Computed values

Formula, Space group, Case, Functional, Calculated Eg [eV], lab value
B6P5N, "Cm, #8", -, GFN1-xTB (tight binding), 1.93, -
ScPdC2, "P4/nmm, #129", on the lattice of ScAgC2, PBE, 0.00, -
CsPbBr2I, "Amm2, #38", -, HSE06@PBE, 1.87, -
InGaO3, "R-3, #148", "+2.4% biaxial strain in the (0001) plane, other dimensions held", HSE06@PBE, 2.81, "unstrained InGaO3 (β-Ga2O3 type, C2/m): band gap = 3.3 eV (approximate)"